Compound  Space group  Case  Functional  Remark  Result
rearranged form of amorphous SiO2 with F  -  one impact of a neutral 5 eV H atom, incident at 90° to the surface plane, undeflected path 0.56 Å from F and 0.92 Å from Si, respectively 1.4 and 2.3 Å beneath the highest host atom, depth positive below that atom, target temperature 0 K  r2SCAN molecular dynamics  one trajectory, not a mean; a learned potential made the glass  depth of the projectile (at 0.3 fs) -1.40 Å; depth of the projectile (at 2.3 fs) -0.77 Å; depth of the projectile (at 4.4 fs) -0.15 Å; depth of the projectile (at 6.7 fs) 0.47 Å; depth of the projectile (at 8.6 fs) 0.79 Å; depth of the projectile (at 10.3 fs) 0.88 Å
gas-phase dissociative electron attachment e⁻ + TaF4(OiPr) → TaF3(OiPr) + F⁻  -  -  ωB97M-V//ωB97X-D3(BJ)  not checked against measurements  thermochemical threshold energy at 0 K 2.71 eV
clean W(110)  -  reaction [C6H5N]H* + Ta(NtBu)(NMe2)3 → [C6H5N]Ta(NtBu)(NMe2)2* + HNMe2 (Ta(NtBu)(NMe2)3 = (tert-butylimido)tris(dimethylamido)tantalum) at a full inhibitor layer of aniline (bound by aniline → C6H6N* + ½ H2; 2.0 per nm²), in-plane cell area 1.48 nm², pressure of the gas 10 Pa  transition-state theory on rev-vdW-DF2//r2SCAN+rVV10  not checked against measurements; with estimated vibrations  log10 of the rate constant of the reaction from the adsorbed state in s⁻¹ (250 °C) 1.4
CO2 adsorbed on bare Ni(111)  -  coverage 1.20 per nm², intact  vdW-DF2  the same calculation in r2SCAN+rVV10 missed its lab check  adsorption energy (negative if bound) 0.51 eV
the gas-phase reaction CFCOH → CFCO + H  -  -  a collision-limit estimate on r2SCAN-D4//PBE0-D3(BJ) with Lindemann falloff  not checked against measurements  log10 of an upper bound on the rate constant in s⁻¹ (300 °C, in 100 Pa of N2) -7.8
Cl adlayer on the Si-terminated TaSi$_{2}$(10$\bar{1}$2) surface  -  A = 1.53 nm²  optB88-vdW//rev-vdW-DF2  not checked against measurements; the surface itself rearranges; at best metastable in rev-vdW-DF2  mean formation energy per adsorbate (9.2 per nm², against Cl2(g)) -1.96 eV
a-Al$_{2}$O$_{3}$ functionalized with OH at 7.2 groups/nm²  -  C atom (bonded to 3 H and C; one of 2 alike) of intact adsorbed HNEt2, at a coverage of 0.90/nm²  r2SCAN on r2SCAN+rVV10 geometries  one small patch, and a learned potential made the glass; the surface is metastable, as it has a lower form  Bader charge of C (ground state) 0.01 e; Bader charge of C (with the core hole, counting its charge) -1.10 e; adsorbate's gain of Bader electrons with the core hole (which overstates the charge transfer) 0.08; range of the initial-state C 1s shifts over the like atoms (highest less lowest) 0.20 eV
bare Au(111)  -  ordered monolayer of the thiol C12H10S (R-SH → RS* + ½ H2, R = biphenyl-4-yl), 3.43 molecules per nm², 1 per cell  optB88-vdW on rev-vdW-DF2 geometries  not checked against measurements; noisy by about 0.05 eV; without the herringbone reconstruction  work function of the uncoated surface 5.49 eV
the gas-phase dissociation GeMe2I2 → GeMeI2 + CH3  -  -  B2GP-PLYP-D3(BJ)//ωB97X-D3(BJ)  not checked against measurements  bond dissociation energy at 0 K 3.15 eV
gas-phase dissociation TeMe(NHMe)⁺ → TeMe + NHMe⁺ (rearranged)  -  -  ωB97M-V//ωB97X-D3(BJ)  not checked against measurements  dissociation energy at 0 K 0.48 eV
ruthenium aluminide (RuAl)  No. 221  Cu at the Ru position (Cu$_{Ru}$), chemical potentials bounded by the elemental phases or spontaneous vacancy formation, competing compounds not considered  PBEsol on r2SCAN geometries  not checked against measurements  solution energy (Ru-rich, Cu from bulk Cu) 0.23 eV; solution energy (Al-rich, Cu from bulk Cu) -1.02 eV
gaseous TaCl5(AsH3)  -  name: (arsine)pentachlorotantalum  ωB97M-V without VV10//ωB97X-D3(BJ)  -  dipole moment 3.54 D
the reaction HCl* → Cl* + H* on Rh(111) precovered with 6.0 I per nm²  -  1.01 nm² cell  optB88-vdW//rev-vdW-DF2  the same calculation in rev-vdW-DF2 missed its lab check on clean surfaces' barriers; any barrier to entering the layer is left out  energy of the transition state relative to the gas-phase reactant -0.27 eV
wurtzite GaN  P63mc  F on N's site next to F on N's site, charge +2, C1 symmetry  r2SCAN  -  mean distance from F to 2 Ga neighbours (for the defect's F with the shorter distance to its nearest Ga) 2.045 Å; mean distance from F to 2 Ga neighbours (for the defect's F with the longer distance to its nearest Ga) 2.083 Å; net spin moment 0 μB
diamond cubic Si  Fd-3m  As on Si's site next to N on Si's site, charge 0, C3v symmetry, atom: the defect's N, with 3 Si as neighbours  r2SCAN  -  single-atom (Einstein) wavenumber (stiffest axis, with all other atoms held) 623 cm-1; single-atom (Einstein) wavenumber (middle axis, with all other atoms held) 615 cm-1; single-atom (Einstein) wavenumber (softest axis, with all other atoms held) 340 cm-1
an isolated pair of neutral Ru and Ag atoms  -  lowest electronic state found, relative to the separate atoms  scalar-relativistic PBE0  not checked against measurements  interaction energy (1.4 Å apart) 35.94 eV; interaction energy (1.5 Å apart) 23.47 eV; interaction energy (1.6 Å apart) 15.25 eV; interaction energy (1.8 Å apart) 5.820 eV; interaction energy (2 Å apart) 1.406 eV; interaction energy (2.2 Å apart) -0.494 eV
clean Si(001)-2×1 with a single P atom at the nearest non-bonded equivalent surface site  -  reaction AsH3(g) → AsH2* + H* (dissociative adsorption) at the two atoms of one dimer (bare Si and bare Si), surface supercell of 2.36 nm²  rev-vdW-DF2//r2SCAN+rVV10  not checked against measurements; the adsorbed state is at another site  adsorption energy before reaction (negative if bound) -0.87 eV
polar orthorhombic (Pca21) Hf0.5Zr0.5O2 with Ba on 3.12% of the cation sites and compensating vacancies on 1.56% of the O sites  -  (001) film at -3% biaxial strain, one quasi-random Zr16Hf15BaO63 cell, single domain, axis 1 the long one and 3 along the polarization as counted from fluorite  r2SCAN  not checked against measurements  elastic constant C11 450 GPa; elastic constant C22 367 GPa; elastic constant C33 404 GPa; elastic constant C23 148 GPa; elastic constant C13 139 GPa; elastic constant C12 200 GPa
wurtzite Al0.83Sc0.17N with In on 16.7% of the cation sites  -  stress-free, one quasi-random Al32Sc8In8N48 cell, single domain  LDA  the same calculation in r2SCAN+rVV10 missed its lab check  piezoelectric constant d33 10.8 pm/V; piezoelectric constant d31 -4.5 pm/V; piezoelectric constant d15 -4.2 pm/V; piezoelectric constant d33,f of a clamped film (along c) 6.67 pm/V
amorphous AlOF  -  reaction Al* + F* + Zn(C2H5)2(g) → Al(C2H5)* + ZnF(C2H5)(g) at a top Al atom (originally bonded to 4 F and 2 O), in a rebuilt form of the surface, 1.39 nm² cell  rev-vdW-DF2//r2SCAN+rVV10  not checked against measurements; one site of one small amorphous model  reaction energy of the ligand's uptake 0.85 eV
OSiO/Mo(110) adsorption system  -  -  rev-vdW-DF2  -  net Bader charge on the adsorbate -1.51 e; work function change on adsorption (one adsorbate per 1.12 nm²) -0.03 eV; highest harmonic wavenumber of the adsorbate 561 cm-1
gaseous SiF3(OMe)  -  name: trifluoro(methoxy)silane  ωB97M-V without VV10//ωB97X-D3(BJ)  not checked against measurements  mean static electronic polarizability 5.75 Å³
amorphous TiO$_{2}$ with 4.1 OH per 100 Å² of surface  -  reaction O-H* + HfCl4 → O-HfCl3* + HCl at a full inhibitor layer of ethanol (bound by EtOH + OH* → C2H5O* + H2O; 4.1 per nm²), less one molecule per cell,, in-plane cell area 1.46 nm², pressure of the gas 10 Pa  transition-state theory on HSE06-D3(BJ)//r2SCAN+rVV10  not checked against measurements; from a constrained structure, not a true saddle; one patch of a glass that a learned potential made; the products lie above the transition state; with estimated vibrations  log10 of the net rate per site in s⁻¹, ignoring competing reactions (150 °C) 0.8; log10 of the net rate per site in s⁻¹, ignoring competing reactions (250 °C) 3.5; log10 of the net rate per site in s⁻¹, ignoring competing reactions (350 °C) 4.1
CH$_{3}$C(C)OH/Ru(0001) adsorption system  -  -  RPBE//rev-vdW-DF2  the same calculation in rev-vdW-DF2 missed its lab check  formation energy (against CH4(g), H2O(g) and H2(g)) 3.40 eV